Simulation summary

| Formula | System | Functional | Remark | Result |
|---|---|---|---|---|
| reaction O2* → 2 O* on Si-terminated hexagonal MoSi2(10-11) | - | r²SCAN+rVV10//rev-vdW-DF2 | the same calculation in rev-vdW-DF2 missed its lab check; it probably has a faster way to split | ETS − EIS, with the adsorbed reactant as initial state 0.05 eV; energy of the activated complex relative to the reactant in the gas phase -2.82 eV |
| otherwise clean Si(001)-2×1 | band of the bend of SiH bonded to Ge and two Si (mixed with the bend of SiH bonded to three Si; the higher in wavenumber of 2 such; one mode per cell) at the reacting site after the step SiH2* → SiH* + H* (bridging neighbouring atoms of two dimers in one row (Si and Ge)), 2.4 nm² cell | PBEsol | the product may have lower forms | wave number (harmonic) 595 cm^-1 |
| clean (0001) surface of ruthenium | N atom (in C6H18HfN3; bonded to 2 C and Hf, and to Ru of the surface; one of 2 alike) of the adsorbed product of the step Hf(NMe2)4 → Hf(NMe2)3* + NMe2*, surface coverage 0.99 nm⁻² | r²SCAN+rVV10 | the product may have lower forms | bond length d(N-C) 1.46 Å; bond length d(N-Hf) 2.13 Å; N–Ru bond length to the surface 2.26 Å; height h above the top non-H atom of the adsorbate-free slab 2.4 Å |
| transformation of H₂O₂ plus Ge(OH)₃(SiH₃) into H₂O plus Ge(OH)₃(OSiH₃) under aqueous conditions | 1 M undissociated species in pure water, implicit solvent only | PBE0-D3(BJ)/SMD//B3LYP-D4 | checked against only a few measurements | ΔG at 25 °C -425.0 kJ/mol |
| gaseous MoEtCl4 | name: tetrachloro(ethyl)molybdenum | ωB97M-V without VV10//ωB97X-D3(BJ) | not checked against measurements | isotropic static electronic polarizability 19.6 Å³ |
| the gas-phase dissociation SiF(NH2) → SiF + NH2 | - | r²SCAN-D4//ωB97X-D3(BJ) | not checked against measurements | dissociation energy at 0 K 4.47 eV |
| amorphous mixed oxide of indium, gallium and zinc in the atomic proportions 1:1:2 | O atom (bonded to 1 In, 1 Ga and 2 Zn at 1.88 to 2.28 Å), defect-free quenched configuration #2 | LAK on r²SCAN geometries | such values missed their lab check; a learned potential made the glass | ¹⁷O quadrupole coupling C_Q (eQV_zz/h) -3.48 MHz |
| a Ga dangling bond (backed by three N) with Si in place of the Ga near the interface of Al2O3 on Al0.25Ga0.75N(0001) | 0.8 Å into the Al0.25Ga0.75N from interface 1, the Ga face, (0001), of Al0.25Ga0.75N against Al2O3 | HSE06 | one site in one model; the defect moves or rebonds away from this site; its depth differs with its charge | net spin magnetic moment in charge state +2 0.00 μB; length of the shortest bond formed by the Si atom, with N, charge state +2 1.757 Å; Q(Si) from IAO analysis, charge state +2 1.47 e |
| O vacancy near the SiO₂/polar-GaN interfaces | 1.4 Å into amorphous SiO₂ from interface 2 (N face, (000-1), of GaN), site bonded to 2 Si | HSE06 | one site in one model | net spin magnetic moment in charge state 0 0.00 μB; shortest Si-Si distance across the vacancy in charge state 0 2.37 Å |
| methyl-terminated amorphous SiO₂ with residual OH (2.8 Si-CH₃ and 1.4 OH per nm²), a model of SiOCH | reaction Ru(PhEt)(Et-chd) → Ru(PhEt)* + Et-chd (Ru(PhEt)(Et-chd) = (1-ethyl-1,4-cyclohexadiene)(ethylbenzene)ruthenium), 1.45 nm² slab cell, gas phase at 10 Pa | transition-state theory on r²SCAN+rVV10 | this method missed its lab check on sticking probabilities; a lower path may exist; an upper limit; from a constrained structure, not a true saddle; one patch of a glass that a learned potential made; the slab may have a lower form; with estimated vibrations | Arrhenius activation energy referenced to the adsorbed state at 250 °C 1.83 eV; log10 of the attempt frequency for reaction from the adsorbed state in s⁻¹ at 250 °C 12.0; lg(k/s⁻¹) for the reaction starting from the adsorbed state, 250 °C -5.7; log10 of the probability of reaction per gas-surface collision at 250 °C -16.5 |
| O vacancy near the interface of an amorphous HfO₂ layer on a WSe₂ monolayer | layer: amorphous HfO₂, distance from interface 2: 6.3 Å, bonded atoms: 3 Hf | TASK | one site in one model; one charge is only metastable; the defect moves or rebonds away from this site; not converged with the cell's size; a lower structure may be missing; the same calculation in HSE06 missed its lab check | (+2/+1) charge transition level above the VBM of monolayer WSe₂ 3.83 eV; (+2/0) charge transition level above the VBM of monolayer WSe₂ 2.64 eV |
| gaseous CH2Cl⁻ | singlet, anion of: chloromethyl radical | ωB97X-D3(BJ) | - | harmonic wave number ν̃ of vibration 1 of 6 in order of increasing energy 480 cm^-1; harmonic wave number ν̃ of vibration 2 of 6 in order of increasing energy 1043 cm^-1; harmonic wave number ν̃ of vibration 3 of 6 in order of increasing energy 1082 cm^-1; harmonic wave number ν̃ of vibration 4 of 6 in order of increasing energy 1406 cm^-1; harmonic wave number ν̃ of vibration 5 of 6 in order of increasing energy 2922 cm^-1; harmonic wave number ν̃ of vibration 6 of 6 in order of increasing energy 2984 cm^-1 |
| hexagonal lanthanum sesquioxide | F interstitial, chemical potentials referenced to the elemental phases | HSE06 | a lower state may be missing; the guest may have taken a host atom's site; not checked against measurements | charge-state +3 formation energy (EF at the VB maximum) -4.44 eV; charge-state +2 formation energy (EF at the VB maximum) -4.31 eV; charge-state +1 formation energy (EF at the VB maximum) -3.84 eV |
| aqueous cleavage of the B-O bond of [B(OH)3-OSiH3]⁻ (a cluster model of borosilicate glass) by water | 3 further explicit waters, in pure water, dissociative path | LC-ωPBE-D3(BJ)/SMD//B3LYP-D4 | this method missed its lab check; the change with temperature is unreliable | per-bond log10 TST rate (rate in s⁻¹) in water alone at T = 80 °C 4.7; per-bond log10 TST rate (rate in s⁻¹) in water alone at T = 160 °C 4.8 |
| O vacancy in a stack of amorphous HfO₂ sandwiched between Ti₃AlC(001) electrodes | 4-fold Hf-coordinated site in a-HfO₂, 5.3 Å from the electrode's outermost plane at interface 2, 7.2×10¹³ cm⁻² | LAK | one site in one model; not checked against measurements | E^f at EF of the metal electrode, vs. O₂ molecules 6.85 eV; energy change on transferring O from this site to an interstitial site within the gate metal (negative if favorable) 2.79 eV; reaction energy for O scavenging from this site by an existing C vacancy in the electrode (negative = exothermic) 1.39 eV; interface segregation energy of O from this site, nearer interface (negative if favourable) 1.40 eV |
| single Na atom on Se-deficient freestanding monolayer 1H-WSe₂, one Se atom removed from the top surface | adatom arriving from the upper side, at its relaxed position | r²SCAN+rVV10 | this method missed its lab check | out-of-plane position relative to the sheet centre plane 2.77 Å |